First-principles data

1. Ge(110) with H termination away from the reaction site, reaction SiH3CH3(g) → SiH2CH3* + H* (dissociative adsorption) at two bonded surface atoms (bare Ge and bare Ge), A = 1.36 nm² per surface cell: HSE06-D3(BJ)//r2SCAN+rVV10 with a ωB97M-V cluster correction (remark: r2SCAN+rVV10 missed its lab check on barriers) activation barrier from the adsorbed state 0.90 eV, TS energy vs. separated reactants 0.41 eV, reverse activation barrier E_a(rev) 2.18 eV, overall barrier height, largest energy difference between any state and a later, higher one 0.90 eV
2. InP(100)-(2×2), ending in P dimers with one H each, etch step *PH + HBr(g) → Br (on 2 In) + *PH-H (HBr splitting its H-Br bond), 1.39 nm² cell: rev-vdW-DF2//r2SCAN+rVV10 (remark: not checked against measurements) intrinsic activation energy (relative to the adsorbed reactant) 0.50 eV, E_TS relative to the separated reactants 0.08 eV, barrier height for the reverse reaction 1.26 eV
3. methylated amorphous SiO2 (a model of SiOCH), with 2.8 Si-CH3 and 1.4 OH per nm², carrying the product of O-H* + Ru(EtCp)(dmpd) → O-Ru(EtCp)* + Hdmpd, reaction Ru(EtCp)* + H2 → RuH(EtCp)* + H* (with that H on an atom that held the fragment), A = 1.45 nm² per cell: r2SCAN+rVV10 (remark: not checked against measurements; one patch of a glass that a learned potential made; the precursor's own reaction is doubtful; the slab may have a lower form) E_a from the adsorbed state 0.97 eV, apparent activation energy relative to the separated reactants 0.46 eV, reaction energy to the adsorbed products, relative to the separated reactants 0.39 eV
4. amorphous Al2O3 surface with an OH density of 7.2 nm⁻², reaction O-H* + HfCp2Cl2 → O-Hf(C5H5)Cl2* + CpH (HfCp2Cl2 = dichlorobis(cyclopentadienyl)hafnium), A = 1.11 nm² per cell: ωB97M-V//r2SCAN+rVV10 (remark: r2SCAN+rVV10 missed its lab check on barriers; one patch of a glass that a learned potential made; the slab has a lower form) E_a from the adsorbed state 1.18 eV, apparent activation energy relative to the separated reactants -0.34 eV
5. clean In0.25Ga0.75N (10-10), reaction NH3(g) → NH2* + H* (dissociative adsorption; NH2 goes to the Ga atom and H to the N atom) at two bonded surface atoms (bare Ga and bare N), A = 1.39 nm² per surface cell: r2SCAN+rVV10 (remark: this method missed its lab check on barriers; one random arrangement of the alloy) activation barrier from the adsorbed state 0.86 eV, TS energy vs. separated reactants -0.77 eV, reverse activation barrier E_a(rev) 1.24 eV
6. β-Si3N4(0001) with 6.0 × 10^14 cm⁻² NH2 and 6.0 × 10^14 cm⁻² NH, etch step (*N)SiF3 + HF(g) + NH3(g) → *NH + NH3(g) + SiF4(g) (HF breaking the last Si-N back bond, with NH3 as the proton's relay; once the site has reacted with 2 HF; the site also has a dative bond), surface area of 1.50 nm² per cell: ωB97M-V//r2SCAN+rVV10 (remark: r2SCAN+rVV10 missed its lab check on barriers; the reference surface relaxed to a lower form) intrinsic activation energy (relative to the adsorbed reactant) 0.90 eV, E_TS relative to the separated reactants -0.26 eV, reverse activation energy from the adsorbed products 1.61 eV, effective barrier including desorption, defined as the largest rise from any state to a later state 1.36 eV
7. Si(100)-(2×1), with one H on each dimer atom, reaction Si-H* + SiMe3(NMe2) → Si-SiMe3* + HNMe2 (SiMe3(NMe2) = (dimethylamino)trimethylsilane), 1.18 nm² cell: optB88-vdW//r2SCAN+rVV10 (remark: r2SCAN+rVV10 missed its lab check on barriers) E_a from the adsorbed state 1.23 eV, apparent activation energy relative to the separated reactants 0.62 eV
8. clean Ru(0001) surface, reaction Mo(MeCp)(CO)2(NO) → Mo(MeCp)(CO)2* + NO* (Mo(MeCp)(CO)2(NO) = dicarbonyl(methylcyclopentadienyl)(nitrosyl)molybdenum), A = 1.01 nm² per cell: rev-vdW-DF2//r2SCAN+rVV10 (remark: r2SCAN+rVV10 missed its lab check on barriers) E_a from the adsorbed state 0.65 eV, apparent activation energy relative to the separated reactants -3.63 eV